With HSE06, we obtain for neutral antisite Mo on the Nb sublattice in Mo<sub>5</sub>NbTi<sub>2</sub> [No. 139] (cell size N<sub>atoms</sub> = 32) a near-Fermi-level density of states (DOS, window half-width ≈ 0.4 eV) of 0.847 states/eV per atom.
Calculations on Bi<sub>4</sub>Y<sub>5</sub>Te [No. 87] with EV93 (remark: doubtful) yield a near-Fermi-level density of states (DOS, window half-width ≈ 0.4 eV) of 0.304 states/eV per atom.
With LDA, we obtain for the (11-20) surface of Ti<sub>2</sub>WSiC<sub>4</sub> [No. 156] (t<sub>film</sub> = 8.1 Å) a near-Fermi-level density of states (DOS, window half-width ≈ 0.2 eV) of 0.419 states/eV per atom.
Calculations on a neutral Au monovacancy (next to 4 Au, 3 Cu and 5 Pd) in CuAu<sub>4</sub>Pd<sub>3</sub> [No. 12] (cell size N<sub>atoms</sub> = 32) with r2SCAN+SOC (remark: doubtful: the average over energy may be far from the value at the Fermi level itself, and can even change the other way) yield a near-Fermi-level density of states (DOS, window half-width ≈ 0.4 eV) of 0.553 states/eV per atom.
With r2SCAN, we obtain for La<sub>3</sub>NTeSe [No. 11] a minimum nearest-neighbour distance of 2.254 Å.
With r2SCAN, we obtain for the (101) surface of PdPt<sub>4</sub>Fe [No. 123] (t<sub>film</sub> = 10.6 Å) a work function Φ of 5.06 eV.
With BEEF-vdW, we obtain for the (110) surface of MnTa<sub>3</sub> [No. 123] (t<sub>film</sub> = 8.8 Å) a near-Fermi-level density of states (DOS, window half-width ≈ 0.2 eV) of 1.014 states/eV per atom.
Calculations on Ni substituting for Rh in Ca2Rh3P [R-3m] (1 in 12) with PBEsol yield an energy of substitution of 0.43 eV.
With PBEsol, we obtain for HfPd6Ag [P4/mmm] a near-Fermi-level density of states (DOS, window half-width ≈ 0.4 eV) of 0.801 states/eV per atom.
With r2SCAN, we obtain for Pb replacing Sb (4-fold site) in PdIrLaSb<sub>2</sub> [No. 67] (substitution level 1/12) a near-Fermi-level density of states (DOS, window half-width ≈ 0.4 eV) of 0.425 states/eV per atom.
Calculations on the neutral Sn self-interstitial in SnZnKCs [No. 11] (32-atom supercell, elemental reference states) with r2SCAN yield a formation enthalpy of 1.07 eV.
Calculations on CaScCu2Ga2 [P-3m1] with PBEsol (remark: without LO-TO splitting) yield an ω<sub>max</sub>(Γ) of 246 cm^-1.